{"compound": "AlInMgSe4", "space_group": "I-4, tetragonal", "method": "r2SCAN+rVV10", "298 K rms displacement ⟨u_c²⟩^(1/2) of selenium atoms [Å]": 0.117, "r.m.s. amplitude of thermal vibration of Se transverse to the c-axis at T = 298 K [Å]": 0.116}